First-principles data

- Ta2CrMn3 in R-3m: GGA-PBEsol energy of formation -0.22 eV per atom
- Li₂GeMoN₄ in I4̄, (001)-plane biaxial strain: +2%: HSE (remark: without LO-TO splitting) top optical phonon 958 cm⁻¹
- ordered Mg₀.₂₅Cd₀.₂₅Zn₀.₅Se₀.₂₅S₀.₇₅ in Cm: GGA-PBEsol longitudinal speed of sound in a polycrystal 4.800 km/s, transverse speed of sound in a polycrystal 2.361 km/s, elastic Debye temperature 281.2 K
- InZnAg₂ in Cmmm: GGA-PBEsol transverse speed of sound in a polycrystal 1.355 km/s, elastic Debye temperature 176.5 K
- NaCl-type indium monoselenide, (001)-plane biaxial strain: +2.25%: r²SCAN lowest optical phonon at the zone centre (negative if imaginary) 56.87 cm⁻¹
- anatase TiO2 in I41/amd: mTASK calculated band gap 3.18 eV [expt.: band gap = 3.3 eV (anatase, approximate value)]
- MnMgC₂O₆ in R3̄, (101̄0)-plane biaxial strain: -0.5%: M08-SO calculated band gap 9.18 eV
- RbCuSe in P63/mmc: PET-OMat-S (machine-learned potential) energy of formation -0.65 eV per atom